Computed values

Q: What does optB88-vdW//rev-vdW-DF2 give for the reaction of gaseous NbBr5 with 13/8 Si2H6(g) to give solid NbSi2, 5/4 SiBr4(g) and 39/8 H2(g) (remark: this method missed its lab check, putting depositions too far uphill)?
A: The ΔE_elec of reaction is -1.69 eV, the reaction free energy at 200 °C with each gas at 1 bar is -3.40 eV, the reaction free energy at 300 °C with each gas at 1 bar is -3.71 eV and the reaction free energy at 400 °C with each gas at 1 bar is -4.03 eV.

Q: What does r²SCAN+rVV10 on rescaled rev-vdW-DF2 geometries give for Al substituting for one Mo atom at a depth of 1.5 Å in Si-terminated Mo3Si(110) (remark: the same calculation in rev-vdW-DF2 missed its lab check on pure metals)?
A: The energy to replace one molybdenum atom with aluminum using the elemental solids as reservoirs is 0.54 eV and the solute segregation energy (zero at the corresponding site 4.1 Å deep, negative where this site is more stable) is -0.19 eV.

Q: What does PBEsol give for polar orthorhombic (Pca21) HfO2 with Gd on 3.12% of the cation sites and Nb on 3.12% of the cation sites (stress-free boundary conditions, one quasirandom Hf30GdNbO64 simulation cell, whole-cell polarization switching that swaps polar and spacer layers) (remark: not checked against measurements)?
A: The end-point energy difference of the switching path (final minus initial) at fixed dopant arrangement is 0.4 meV per formula unit and the spontaneous polarization Ps (half the switched charge along c) is 54.1 μC/cm².

Q: What does r²SCAN+rVV10 give for the reaction O-H* + HfCp2Me2 → O-Hf(C5H5)Me2* + CpH (HfCp2Me2 = bis(cyclopentadienyl)dimethylhafnium) at a full inhibitor layer of aniline (bound by aniline + OH* → C6H6N* + H2O; 4.2 per nm²) on amorphous HfO2 with 6.7 OH per nm² (1.19 nm² cell) (remark: not checked against measurements; from a constrained structure, not a true saddle; one patch of a glass that a learned potential made)?
A: The ETS − E(separated reactants) is 5.37 eV, the activation energy Ea referenced to the adsorbed state is 6.04 eV and the inhibitor-induced shift in transition-state energy (inhibited minus uninhibited surface, each at its best site) is 5.40 eV.

Task: estimate the r²SCAN result for a substitutional fluorine impurity (F_O) in amorphous InGaZnO4 (O position, pre-defect bond distances (Å): 1.90 (Ga), 2.13 (Zn), 2.18 (In), 2.25 (In), EC − EF = 0, ref. ½F2 and ½O2) (remark: a learned potential made the glass; not checked against measurements; one site in one model; in a larger cell the conduction band may take its electrons).
Answer: energy required to form the defect in charge state -1 0.51 eV

Task: estimate the ωB97M-V//r²SCAN+rVV10 result for the reaction SiH3* → SiH* + H2(g) (elimination from an adsorbed fragment; the group's H leaves with one of its own H atoms) at two bonded surface atoms (Ge-SiH3 and Ge-H) on otherwise H-covered Ge(110) (1.36 nm² cell) (remark: not checked against measurements).
Answer: ΔE to the non-interacting products (reaction energy) 2.23 eV, reaction energy to the adsorbed products, before desorption 2.13 eV and ΔE_des of the gaseous product 0.10 eV

Task: estimate the RPBE//rev-vdW-DF2 result for MoBr_ads → Mo_ads + Br_ads on Mo5Si3(110), Si-terminated (remark: this method puts whole depositions too far uphill).
Answer: surface reaction energy ΔE, each adsorbate in its own cell 0.45 eV

Q: What does PBEsol give for pseudomorphic Pt on Au(100) (remark: the same calculation in r2SCAN+rVV10 missed its lab check on wetting)?
A: The layer 1 addition energy per atom, relative to the equilibrium bulk metal (negative: wets) is 0.75 eV, the layer-resolved formation energy per atom, ML 2, relative to unstrained bulk metal is 0.02 eV, the layer-resolved formation energy per atom, ML 3, relative to unstrained bulk metal is -0.02 eV, the areal energy cost of depositing the first monolayer from the bulk metal (negative if favorable) is 1.44 J/m² and the energy change per atom on swapping the first monolayer with the substrate's outermost layer is -0.55 eV.

Q: What does r²SCAN+rVV10//rev-vdW-DF2 give for WO(CH3)F3(ads) → WOF3(ads) + CH3(ads) on W(110) (remark: the same calculation in rev-vdW-DF2 missed its lab check)?
A: The ETS − EIS, with the adsorbed reactant as initial state is 0.54 eV.

Q: What does r²SCAN+rVV10 give for boron-doped wurtzite Al0.75Sc0.25N (8.33% of cation sites) ((0001) film, +2% biaxial strain, one Al32Sc12B4N48 SQS)?
A: The average Born effective charge of N perpendicular to the c axis is -2.68 e and the average Born effective charge of N, ∥ c is -2.91 e.

Task: estimate the r²SCAN result for diffusion of the Ta_{Ti}-V_{Ti} complex in C54-TiSi2 (path: the lowest for long-range travel) (remark: a rival form or path lies close; not checked against measurements).
Answer: volume of migration, defined as +∂Em/∂p 9.9 Å^3, dE_m/dε for in-plane biaxial strain, (001) plane (ε > 0 in tension) -133 meV/% and strain coefficient of the migration energy under uniaxial tension along [100] -28 meV/%

Task: estimate the r²SCAN on HSE06 geometries result for the V_{Mg}-V_{O} complex in MgO (charge -1, spin 1/2, about C4v symmetry, nucleus: O with 6 Mg at 2.09 to 2.11 Å, 4.67 Å from the atom with the most spin, mean of 4 alike).
Answer: nuclear quadrupole coupling constant of ¹⁷O -0.04 MHz and integrated spin magnetization in the atom's Voronoi volume 0.001 electrons

Q: What does r²SCAN on r²SCAN+rVV10 geometries give for intact adsorbed NO on bare NiSi (010) substrate (Pnma axes, b < a, c) (surface concentration Γ = 0.89 nm⁻²) (remark: the thin slab distorts; the surface is metastable, as it has a lower form; at best metastable, as a reacted form is lower)?
A: The work function after adsorption is 4.98 eV.

Task: estimate the r²SCAN+rVV10 result for the reaction S(g) → S(surface) on S-covered RuAl(110) at a coverage of 8.0 S atoms/nm², starting from the clean surface (periodic surface cell, 1.00 nm² in area) (remark: this method missed its lab check; r2SCAN+rVV10's magnetism here may be an artefact).
Answer: average reaction energy from zero to this coverage -5.28 eV

Q: What does r²SCAN+rVV10 give for the reaction GeH4(g) → GeH3* + H* (dissociative adsorption; GeH3 goes to the Si adatom and H to the Si rest atom) at an adatom and the nearest rest atom (bare Si and bare Si) on 2×2 adatom structure of clean Si(111) (slab model with a 1.54 nm² lateral cell)?
A: The Ge-Si bond length of the newly formed bond in the product is 2.39 Å and the H-Si bond length of the newly formed bond in the product is 1.49 Å.

Q: What does r²SCAN + Kubo-Greenwood on PBEsol geometries give for randomly placed Rh atoms on Al sites in RhAl (space group #221) (2.8 defects per 100 lattice sites, i.e. 6% of the Al sublattice, static lattice, directionally averaged) (remark: not checked against measurements; the extrapolation to zero broadening is over 20% unsure)?
A: The electrical resistivity in the T → 0 limit is 122 μΩ-cm and the residual resistivity per unit defect concentration is 43 μΩ cm per % of sites.

Q: What does transition-state theory on optB88-vdW//r²SCAN+rVV10 give for the reaction [C4H9S]* + Mo(C6H6)2 → [C4H9S]Mo(C6H6)* + C6H6 at a full inhibitor layer of butanethiol (bound by BuSH → C4H9S* + ½ H2; 5.9 per nm²) on bare Mo(110) slab (1.54 nm² surface unit cell, gas-phase pressure of 10 Pa) (remark: not checked against measurements; a structure isn't fully relaxed; from a constrained structure, not a true saddle; the final products' energy is unknown; with estimated vibrations)?
A: The log10(net TOF / s⁻¹) at 150 °C, without competing reactions is -77.1, the log10(net TOF / s⁻¹) at 250 °C, without competing reactions is -62.5 and the log10(net TOF / s⁻¹) at 350 °C, without competing reactions is -52.6.

Task: estimate the HSE06 result for FeB-type TiSi (space group #62) (remark: not checked against measurements).
Answer: ρ₀λ product along a (constant mean free path approximation) 35.9 ×10⁻¹⁶ Ω m², resistivity–mean free path product for transport along b, constant-λ approximation 32.7 ×10⁻¹⁶ Ω m², ρ₀λ product along c (constant mean free path approximation) 35.7 ×10⁻¹⁶ Ω m² and direction-averaged ρ₀λ product (constant mean free path approximation) 34.7 ×10⁻¹⁶ Ω m²

Task: estimate the B2GP-PLYP-D3(BJ)//ωB97X-D3(BJ) result for the gas-phase dissociative ionization e⁻ + AlEt3 → AlEt2⁺ + C2H5 + 2 e⁻ (remark: not checked against measurements).
Answer: thermodynamic threshold energy at 0 K 9.18 eV

Task: estimate the r²SCAN result for the N_O defect in a-In-Ga-Zn-O with a cation ratio of In:Ga:Zn = 1:2:1 (at an O site with original bond lengths of 1.85 and 1.86 Å (Ga–O) and 2.22 Å (In–O), EF at the CBM, relative to ½N2 and ½O2) (remark: a learned potential made the glass; not checked against measurements, and a related check on crystals missed; a single hole may be bound too weakly; one site in one model).
Answer: energy required to form the defect in charge state 0 4.53 eV

Task: estimate the PBEsol result for lutetium-doped wurtzite GaN (16.7% of cation sites) (0 GPa, Ga40Lu8N48 quasirandom supercell, single configuration, one polar domain) (remark: not checked against measurements).
Answer: piezoelectric constant e33 1.21 C m⁻², piezoelectric constant e31 -0.50 C m⁻², piezoelectric constant e15 -0.29 C m⁻² and e31,f -0.97 C m⁻²

Task: estimate the DD-r²SCAN result for the Li_{Ga}-N_{O} complex in beta-Ga2O3 (space group #12) (ground-state structure at each charge state q) (remark: not checked against measurements).
Answer: lowest eigenvalue of the elastic dipole tensor in charge state +3, with the Fermi level at the VBM (positive for lattice expansion) 7.2 eV, P2 (principal elastic dipole components ordered P1 ≤ P2 ≤ P3, positive = expansive), q = +3, EF = E_VBM 8.4 eV and P_max(q = +3, EF = E_VBM), largest eigenvalue of the elastic dipole tensor (positive = expansion) 12.6 eV

Task: estimate the r²SCAN on HSE06 geometries result for the N_{O}-Cu_{i} complex in low quartz (SiO2) (charge +1, spin 1/2, about C1 symmetry, nucleus: N with 2 Si at 1.68 Å and 1 Cu at 1.82 Å, part of the defect, 1.82 Å from the atom with the most spin).
Answer: ¹⁴N NQCC -1.69 MHz and integrated spin magnetization in the atom's Voronoi volume 0.272 electrons

Task: estimate the HSE06 on r²SCAN+rVV10 geometries result for an α-In2Se3-type monolayer of In2S3 (at -2% biaxial strain, in a form with sixfold metals and the middle anion centred (AbCaB), on the polar form's lattice) (remark: not checked against measurements).
Answer: energy relative to the polar form 43.56 meV per 5-atom cell

Task: estimate the HSE06-D3(BJ)//r²SCAN+rVV10 result for the reaction [C6H6N]* + MoCl5 → Cl* + [C6H6N]MoCl4* at a full inhibitor layer of aniline (bound by aniline + OH* → C6H6N* + H2O; 3.9 per nm²) on non-crystalline Ta2O5 with 4.7 surface OH groups per square nanometer (1.27 nm² of surface per supercell) (remark: not checked against measurements; from a constrained structure, not a true saddle; one patch of a glass that a learned potential made; the slab has a lower form; the top may be a constrained point on the way into the layer).
Answer: ETS − E(separated reactants) -0.47 eV

Q: What does B2GP-PLYP-D3(BJ)//ωB97X-D3(BJ) give for I⁺ fragment ion production via e⁻ + TiCl2I → TiCl2 + I⁺ + 2e⁻ in the gas phase (remark: not checked against measurements; includes a large, rough spin-orbit shift)?
A: The thermodynamic threshold energy at 0 K is 13.34 eV.

Task: estimate the HSE06-D3(BJ) on r²SCAN+rVV10 geometries result for one NH3 molecule on free-standing monolayer h-BN with a ten-atom hole (two fused rings) whose 8 rim atoms each carry one H (the relaxed defect's two sides differ, and one is called the upper, in its physisorption well on the upper side).
Answer: calculated Γ-point band gap (94-atom sheet supercell) 5.50 eV

Task: estimate the a collision-limit estimate on ωB97M(2)//PBE0-D3(BJ) result for the gas-phase reaction Pt(OAc)2 → Pt(OAc) + OAc (remark: not checked against measurements).
Answer: upper-bound log10 k(p→∞) at 200 °C, with k in s⁻¹ -31.2, upper-bound log10 k(p→∞) at 300 °C, with k in s⁻¹ -22.1 and upper-bound log10 k(p→∞) at 400 °C, with k in s⁻¹ -15.6

Task: estimate the HSE06 result for oxygen vacancy (V_O) in amorphous indium gallium oxide with In:Ga = 2:1 (EF at CBM, ½O2 as reference state, 180-atom structure no. 5) (remark: a learned potential made the glass; not checked against measurements).
Answer: formation energy of the energetically most favourable site, charge 0 2.12 eV

Q: What does HSE06 on r²SCAN geometries give for an extra Al atom in amorphous SiO2 (charge +1, Fermi level at mid-gap, mean over cells' lowest sites) (remark: not checked against measurements; a learned potential made the glass)?
A: The solution energy relative to an isolated Al atom is -3.02 eV.

Q: What does ωB97M-V//ωB97X-D3(BJ) give for the gas-phase dissociative ionization e⁻ + GeMe3(vinyl) → GeMe2(vinyl) + CH3⁺ + 2 e⁻ (remark: not checked against measurements)?
A: The thermodynamic threshold energy at 0 K is 13.12 eV.

Q: What does r²SCAN give for diffusion of the Mn_{Rh}-V_{Rh} complex in Rh (path: the lowest for long-range travel) (remark: a rival form or path lies close; the same calculation in PBEsol missed its lab check)?
A: The lowest principal value of the migration dipole tensor, P_saddle − ⟨P_ground⟩ with the ground state averaged over its orientations (positive when it dilates the lattice) is -0.9 eV, the intermediate principal value of the saddle-point elastic dipole tensor relative to the orientation-averaged ground state (positive = expansive) is 0.8 eV and the maximum eigenvalue of the elastic dipole difference P_saddle − ⟨Pgs⟩, with ⟨ ⟩ the average over orientations (positive = expansive) is 11.1 eV.